Computed values

At the r2SCAN+rVV10 level, substitutional Pb on the Al site in intermetallic TiAuAl (F-43m, no. 216) (1 out of 8) shows a ΔE_sub of 1.5 eV. According to HSE06, W substituting for Ta in Ta3Mn (Pm-3n) (1 in 24) (remark: doubtful: it includes the strain energy of another functional's geometry) has a ΔE_sub of -0.1 eV. According to r2SCAN+rVV10, substitutional Ti on the Hf site in C14 HfMn2 (P63/mmc, no. 194) (1 out of 12) (remark: doubtful: the cells may be in different spin or electronic states, so their differences needn't come from the stated change) has a ΔE_sub of 0.1 eV. At the HSE06 level, substitutional Ga on the Mg site (site 1 of 2) in magnesium cadmium oxide Mg3CdO4 (Pmn21, no. 31) (1 out of 12) (remark: doubtful: it includes the strain energy of another functional's geometry) shows a ΔE_sub of 2.5 eV. At the mBEEF level, S substituting for Te (site 3 of 4) in MgCd4SeTe4 (Cm) (1 in 12) (remark: doubtful: it includes the strain energy of another functional's geometry) shows a ΔE_sub of -0.7 eV. According to GGA-PBEsol, Ga substituting for In in WPt6In (P4/mmm) (1 in 4) has a ΔE_sub of -0.1 eV. At the GGA-PBEsol level, Ag substituting for Cu in TaIrCu4 (F-43m) (1 in 16) shows a ΔE_sub of 1.3 eV. At the SOGGA level, substitutional Li on the Pd site in intermetallic Nb2Pd4InGa (Pmmm, no. 47) (1 out of 16) (remark: doubtful: it includes the strain energy of another functional's geometry) shows a ΔE_sub of 1.0 eV.